DFT results

r2SCAN meta-GGA predicts that Sn<sub>5</sub>Rh<sub>3</sub>Ho<sub>2</sub> in Cmc2<sub>1</sub> (remark: 4f moments left out) has a net magnetization of 0.0 μ_B/atom.
r2SCAN+rVV10 gives Al<sub>2</sub>Se<sub>5</sub>(001) surface in C2/m (remark: perhaps lowered by a distortion) a specific surface energy of 0.2 J/m².
r2SCAN meta-GGA gives Ti3ON in C2/m a D<sub>calc</sub> of 5.16 g/cm^3, a formation energy ΔE<sub>cp</sub> relative to the most competing phases of 58 meV atom⁻¹, a cohesive energy per atom of 6.28 eV/atom and a D(E<sub>F</sub>) of 0.57 per eV per atom.
phonons alone in r2SCAN, at 300 K gives VNbB<sub>4</sub> in P6/mmm a r2SCAN electron mean free path at 300 K, including any spin-orbit correction of 7.3 nm and a ρ<sub>ph</sub>(300 K) of 10.50 uOhm cm.
HSE06 hybrid DFT predicts that HfMgN<sub>2</sub> in R-3m has a calculated E<sub>g</sub> of 2.2 eV.
HSE06 hybrid DFT gives Al<sub>2</sub>MgTe<sub>2</sub>S<sub>2</sub> in R-3m a calculated E<sub>g</sub> of 3.1 eV.
Boltzmann equation in the hybrid HSE06, with N's mass set to 127.6 gives InLa<sub>2</sub>N in Cmcm (temperature: 300, mass of: N, mass: 127.6) (remark: without scattering by electrons; metallic, and in good metals electrons carry most of the heat; the lattice part leaves out scattering by electrons, so may be too high) a HSE06 phonon thermal conductivity in the b direction at 300 K from Boltzmann transport theory with one element's mass artificially altered of 1.35 W/mK and a κ<sub>ph</sub> parallel to c at 300 K from the Peierls–Boltzmann equation at the HSE06 level, with one element assigned a different mass of 2.80 W/mK.
r2SCAN meta-GGA gives the (110) surface of Ta4FeGa in P4/mcc a specific surface energy of 2.8 J/m².
DFT (PBEsol) gives Li2HfWO6 in R3 a shear modulus of 83 GPa and a Young's modulus E of 203 GPa.
r2SCAN with independent particles and HSE06's gap, at long wavelengths gives zinc-blende AlSb a zero-frequency birefringence at the independent-particle level of 0.000 and an independent-particle refractive index in the long-wavelength limit of 3.16. As measured, it has a refractive index of 3.4 (approximate).
HSE06 hybrid DFT gives MnZnLi<sub>2</sub>F<sub>6</sub> in R3 a calculated E<sub>g</sub> (direct) of 5.25 eV.
r2SCAN meta-GGA predicts that Cu<sub>4</sub>Ba<sub>3</sub>As<sub>4</sub>(30-1) surface in C2/m has a specific surface energy of 0.6 J/m².
r2SCAN+rVV10 predicts that Zn4Se3S in R3m has a D<sub>calc</sub> of 5.09 g/cm^3, a formation energy ΔE<sub>cp</sub> relative to the most competing phases of 9 meV atom⁻¹ and a cohesive energy per atom of 3.09 eV/atom.
harmonic phonons in HSE06 (as a correction to r2SCAN's) predicts that NbLi<sub>7</sub>O<sub>6</sub> in P1 (element: Li) has a per-axis RMS thermal displacement of Li atoms at 0 K from HSE06 of 0.0831 Å and a per-axis RMS thermal displacement of Li atoms at 298 K from HSE06 of 0.115 Å.
r2SCAN meta-GGA predicts that CuHf<sub>4</sub>Si<sub>4</sub> in C2/m has a bulk modulus B of 161 GPa.
r2SCAN+rVV10 gives Mo<sub>2</sub>Sr<sub>5</sub>N<sub>7</sub>(101) surface in P-1 a specific surface energy of 1.0 J/m².
r2SCAN meta-GGA gives Ni<sub>4</sub>ScAs<sub>2</sub>(301) surface in P4<sub>2</sub>/mnm (no spin) a specific surface energy of 1.6 J/m².
r2SCAN meta-GGA gives Mn<sub>2</sub>YPN in Cmcm a bulk modulus B of 112 GPa.
PBEsol with ACBN0's U's gives CuMnO2 in C2/m a calculated ACBN0 band gap of 0.87 eV.
optB86b-vdW gives HfSe<sub>3</sub> in P2<sub>1</sub>/m a volume of 23 Å^3/atom.
r2SCAN meta-GGA gives spinel Sc<sub>2</sub>MgS<sub>4</sub> a D<sub>calc</sub> of 2.66 g/cm^3, a formation energy ΔE<sub>cp</sub> relative to the most competing phases of -14 meV atom⁻¹ and a cohesive energy per atom of 5.15 eV/atom.
HSE06 hybrid DFT predicts that CsTlHg2S4 in I222, orthorhombic has a frequency of the highest optical mode at Γ calculated with the HSE06 hybrid functional, neglecting LO–TO splitting of 361 1/cm, an absolute Raman efficiency of the dominant line in the 150 to 450 cm⁻¹ window at the HSE06 level of 1752.9 10⁻⁹ per cm and steradian, a HSE06 Raman efficiency summed over all non-longitudinal modes between 150 and 450 cm⁻¹ of 2678.2 10⁻⁹ per cm and steradian, a HSE06 peak area of the strongest Raman mode in the 150–450 cm⁻¹ region, normalized to the area of the entire spectrum of 44 % and a Raman shift of the strongest line from 150 to 450 cm⁻¹ calculated with HSE06 of 266 1/cm.
r2SCAN+rVV10, for the best-conducting or the mean polarisation gives Th<sub>7</sub>Te<sub>12</sub> in P-6 (remark: above a zero of ε1 at 0.43 eV that is too damped to count) an energy ħω_pl of the lowest plasma resonance (highest-conductivity or mean polarisation) of 16.21 eV.
r2SCAN meta-GGA gives ZnCu<sub>2</sub>Si in Fm-3m a D<sub>calc</sub> of 7.32 g/cm^3, a formation energy ΔE<sub>cp</sub> relative to the most competing phases of 194 meV atom⁻¹, a cohesive energy per atom of 3.37 eV/atom and a D(E<sub>F</sub>) of 0.30 per eV per atom.